First-principles data

Formula  Symmetry  System  Method  Remark  Result
YRhNiB2C  I-4m2, No. 119  (100) surface, 3.6-Å-thick slab  HSE06  -  DOS within ~0.2 eV of EF 0.371 states/eV per atom
La3PSe2  C2/m  (010) surface, 12.7 Å film  r2SCAN  -  surface formation energy 1.26 J/m2
W2Sn2TeS7  P1  -  rVV10  -  bulk modulus B 31 GPa
Ta3WMo4Ru4Pt4  Immm  -  HSE06  -  formation energy from the elements -0.38 eV atom⁻¹
Ba2MgB2O6  R-3m, No. 166  -  HSE06  -  calculated widest DOS gap near the Fermi level EF 6.607 eV; calculated electronic gap between occupied and empty levels 6.607 eV
Tl2ZrBr6  R-3, No. 148  -  optB88-vdW  -  calculated bandgap energy 2.42 eV
hR24-tungsten triboride  -  C substituting for B (C(B)), substitution level 1/24  HISS  -  DOS within ~0.4 eV of EF 0.093 states/eV per atom
LaY5As6  C2/m  neutral La-on-Y antisite (site 3 of 3), 36-atom cell  r2SCAN  -  average outward breathing displacement of the defect's nearest neighbours 0.066 Å; maximum atomic displacement in the host lattice 0.072 Å
InGaF6  R-3, No. 148  -  PBEsol  -  effective mass of electrons 0.50 m_e
In4P3Sb  P1  Al substituting for In (site 1 of 8), 1 in 16  SevenNet-l3i5 (machine-learned potential)  -  energy of substitution -0.65 eV
Ta5S8  C2/m, No. 12  -  r2SCAN+D3(BJ)  -  average volume per atom 17.9 A^3/atom
H2InPO5  P-1, No. 2  (100) surface, 10.4-Å-thick slab  WC  -  E_vac − E_VBM 6.55 eV
TaPt  P4/nmm, No. 129  (110) surface, 7.1-Å-thick slab  r2SCAN+D3(BJ)  doubtful  DOS within ~0.2 eV of EF 0.679 states/eV per atom
AgNCO  R-3, No. 148  neutral C on the N site (C(N)), 24-atom host supercell  r2SCAN  -  total magnetization of the cell 1 μB; largest on-site spin moment 0.194 μB
LiSr4Fe3O12  Im-3m, No. 229  neutral missing O atom (v(O)) (next to 2 Fe), 40-atom host supercell  HSE06  -  largest on-site spin moment 3.048 μB
Ca4IrO6  R-3c  Ag substituting for Ir, 1 in 4  r2SCAN  -  cell parameter a 9.392 Å; unit cell dimension c 11.15 Å; average nearest-neighbor distance at the 6-coordinate dopant site 2.191 Å; change in average atomic volume 1.605 %